First-principles data

YRuO4 (P21/c), (001) surface, 10.8 Å film / r²SCAN / electronic DOS in a window of about ±0.2 eV centered on the Fermi energy 0.403 states/eV per atom
Ra₂MgF₆ (I4/mmm), (100) face, 4.1 Å film / HSE12 / electron affinity 1.32 eV
Y3RuGa3Ge2 (P-62m) / PET-OMAD-S (machine-learned potential) / V/N 19.1 Å^3/atom
Zr₃Ta₂Ge₃ (P6₃/mcm), yttrium-on-zirconium substitution (YZr), 1 in 12 / r2SCAN+rVV10 / electronic DOS in a window of about ±0.4 eV centered on the Fermi energy 0.501 states/eV per atom
SrAgCrSe₃ (P2₁/m), platinum-on-silver substitution (PtAg), 1 in 4 / r²SCAN / total spin moment ms of the cell 11 μB / largest single-site spin moment (m_max) 3.086 μB
AgCu9 (Cmmm), neutral C interstitial, 50-atom cell / r²SCAN / electronic DOS in a window of about ±0.4 eV centered on the Fermi energy 0.281 states/eV per atom
ScInGaN₃ (Cc), neutral missing indium atom (VIn), 36-atom cell / GGA-PBEsol / total spin moment ms of the cell 3 μB / largest single-site spin moment (m_max) 0.538 μB
Ga₃AlPSb₃, (112̄0) thin film, about 8 Å thick (on the ordered crystal's own axes), with Bi for the outermost Sb / BEEF-vdW / electron affinity 3.87 eV